First-principles data

compound & space group & functional & magnetic moment per atom [μ_B/atom] \\
\hline
AuAs$_{3}$ & I$\bar{4}$2d & r²SCAN+rVV10 & 0.0 \\